First-principles data

GGA-PBEsol run on Mo₃Nb (space group No. 123), point defect Ti_Nb, 1 in 8 finished: mean density of states in a window of roughly ±0.4 eV centred on E_F = 0.561 states/eV per atom
PET-OMAD-S (machine-learned potential) run on ordered Ba₀.₅Sr₀.₅PtGa (space group No. 164) finished: second-order elastic constant C44 = 17.51 GPa, Poisson's ratio (Voigt–Reuss–Hill average) = 0.374, longitudinal sound velocity v_l (polycrystalline) = 3.098 km s⁻¹, transverse elastic wave velocity in the polycrystal = 1.390 km s⁻¹, θ_D from elastic constants = 160.0 K
GAM run on ZnMgGeO₄ (space group No. 74) (remark: doubtful: it includes the strain energy of another functional's geometry) finished: formation energy referenced to the Fd-3m phases of Mg₂GeO₄ and Zn₂GeO₄ = -2.297 meV/atom
mBEEF run on In3Al5P8 (space group R3m), Sb substituting for P (site 1 of 8), 1 in 24 (remark: doubtful: it includes the strain energy of another functional's geometry) finished: substitutional energy = 1.31 eV
HSE run on NbTaSi (space group No. 69), point defect Zr_Ta, 1 in 12 finished: mean density of states in a window of roughly ±0.4 eV centred on E_F = 0.466 states/eV per atom
PET-OMat-S+D3(BJ) (machine-learned potential) run on ZnCaBaTe₃ (space group No. 63), neutral point defect Ba_Ca, 36-atom cell, from the pure elements finished: formation enthalpy = 0.36 eV
DFT-LDA run on AlGaS₃ (space group No. 62), (010) face, 7.1 Å film finished: CBM depth below vacuum = 4.12 eV
HSE run on Sc₂MgGe₂ (space group No. 127), (100) face, 13.9 Å film finished: work function Φ = 3.31 eV
N12 run on ZnAu₄Sr₂Si₃ (space group No. 115) finished: mean density of states in a window of roughly ±0.4 eV centred on E_F = 0.389 states/eV per atom
DFT-LDA run on BeZnS2, (11-20) film, about 7 Å thick ({110} on the underlying cubic axes), with Se for the outermost S finished: calculated band gap E_g = 3.16 eV
GGA-PBEsol run on In₂Pd₃Sb (space group No. 63) finished: ΔH_f = -0.47 eV/atom
PBEsol+DMFT run on Mn₄ZrCaSi₄ (space group No. 123) finished: largest long-lived d-shell local moment in the paramagnetic state = 1.884 μB, instantaneous d-shell moment (maximum over sites) = 2.555 μB
PET-MAD-S 1.6 (machine-learned potential) run on Mg2CdSe2Te (space group Cm), Zn substituting for Cd, 1 in 6 finished: substitutional energy = 0.01 eV
r2SCAN+rVV10 run on HfCaLi₂F₈ (space group No. 82), neutral point defect Hᵢ, 24-atom cell finished: total spin moment per cell = 1 μB, maximum local spin moment = 0.719 μB
HSE run on Zn₂Cu₂Ca₃P₄ (space group No. 164), point defect Ge_P (3-fold site), 1 in 12 finished: calculated E_gap (HOMO-LUMO) = 0.000 eV
GGA-PBEsol run on manganese (Mn) (space group No. 217), point defect Co_Mn (site 1 of 4), 1 in 29 (remark: doubtful) finished: mean density of states in a window of roughly ±0.4 eV centred on E_F = 1.291 states/eV per atom, total spin moment per cell = 5.57 μB, maximum local spin moment = 1.629 μB
GGA-PBEsol run on ordered NbAs₀.₃₇₅P₀.₆₂₅ (space group No. 25) finished: bulk elastic modulus = 193 GPa
optB88-vdW run on ordered W₁.₅Mo₁.₅Pt (space group No. 99), point defect Pd_Pt (next to 4 Mo and 8 W), 1 in 8 finished: mean density of states in a window of roughly ±0.4 eV centred on E_F = 0.834 states/eV per atom
EAM (force field) run on Pt₅Co₄Fe (space group No. 47) finished: Voigt–Reuss–Hill shear modulus = 64.58 GPa, Hill Young's modulus E_H = 177.3 GPa, Poisson's ratio (Voigt–Reuss–Hill average) = 0.372, longitudinal sound velocity v_l (polycrystalline) = 4.407 km s⁻¹, transverse elastic wave velocity in the polycrystal = 1.988 km s⁻¹, θ_D from elastic constants = 284.8 K
r2SCAN+D3(BJ) run on ordered W₀.₇₅Mo₀.₂₅SSe₀.₅Te₀.₅ (space group No. 156), neutral point defect Se_S (site 3 of 4), 48-atom cell, from the pure elements finished: formation enthalpy = 0.45 eV
r²SCAN run on ordered In₀.₄Ga₀.₆P₀.₄As₀.₆ (space group No. 8) finished: cell parameter a = 7.051 Å, unit-cell edge length b = 4.072 Å, unit-cell edge length c = 16.84 Å
rev-vdW-DF2 run on ordered ZrS₀.₅SeTe₀.₅ (space group No. 8), two-dimensional crystal, 2 layers finished: mean density of states in a window of roughly ±0.2 eV centred on E_F = 0.115 states/eV per atom
PET-OMat-S (machine-learned potential) run on GaAg₃Ba₄ (space group No. 25), neutral point defect V_Ba (next to 6 Ag and 1 Ga), 32-atom cell, from the pure elements finished: formation enthalpy = 1.36 eV
DFT-LDA run on NiRhNb (space group No. 38), (100) face, 5.8 Å film finished: work function Φ = 4.67 eV